Computed values

DFT-PBE gives Al6PN2As3 (P31m) a shear modulus (Hill average) of 48.88 GPa, a Young's modulus (Hill average) of 124.4 GPa, a highest zone-centre vibration of the computed cell of 607.1 cm⁻¹, an energy of mixing from Al2PAs and Al2NAs in the P3m1 structure of -28.38 meV/atom, a Poisson's ratio (Hill average) of 0.272 and a Vickers hardness (empirical estimate) of 7.380 GPa. SevenNet-l3i5 (machine-learned potential) predicts that GeHf5N8 (Pm) has a shear modulus (Hill average) of 39.55 GPa, a Young's modulus (Hill average) of 106.9 GPa and a Poisson's ratio (Hill average) of 0.351. DFT-PBE gives a (110) film of Sn (about 10 Å thick, with Si for the outermost Sn) a work function of 4.70 eV. PBE+D3(BJ) predicts that the (11-20) surface plane of AgAl (P-6m2) (6.0 Å film) (remark: doubtful) has a density of states within about 0.2 eV of the Fermi level of 0.311 states/eV per atom. Experiment gives undoped Sb2Se1.5Te1.5 (alloy) an optical gap of 0.09 eV (optical properties). PBEsol0 gives a neutral Se vacancy defect (VSe) (3-fold site) in Sb4Se3Te3 (P-1) (30-atom cell) a calculated widest gap near the Fermi level of 1.066 eV and a calculated gap between filled and empty levels of 1.066 eV. DFT-r2SCAN predicts that a neutral Zr vacancy defect (VZr) (next to 6 N) in Zr5CN4 (C2/m) (30-atom cell) has a density of states within about 0.4 eV of the Fermi level of 0.232 states/eV per atom. DFT-r2SCAN predicts that substitutional W on the Zr site (WZr) (14-fold site) in ZrTi2O (Cmmm) (12.5% W) has a density of states within about 0.4 eV of the Fermi level of 0.689 states/eV per atom. PET-OMat-S (machine-learned potential) gives Ga2Al4PAs5 (P3m1) a shear modulus (Hill average) of 40.82 GPa, a Young's modulus (Hill average) of 101.7 GPa, an elastic constant C11 of 128.3 GPa, an elastic constant C12 of 39.90 GPa, an elastic constant C13 of 31.46 GPa and an elastic constant C33 of 136.7 GPa. HSE06@PBE gives a (11-20) film of CaPbTe2 (about 9 Å thick ({110} on the underlying cubic axes), with S for the outermost Te) a calculated smallest direct gap of 2.152 eV. DFT-PBEsol predicts that the (10-11) surface plane of Al3Ni2 (R-3m) (9.5 Å film) has a work function of 4.36 eV. HSEsol predicts that a sheet of AlGa5Te3Se3 has a calculated band gap of 2.14 eV. DFT (LDA) gives NaLiSi4N6 (Cm) a hole mass (harmonic mean over directions) of 2.292 m_e.